DFT results

a CuInP2S6-type monolayer of CuInP2S6, in a form with no polar shift, on its own relaxed lattice
functional: DFT (PBEsol)
remark: not checked against measurements
total-energy difference E$_{tot}$ − E$_{tot}$(polar): 217.92 meV per 10-atom cell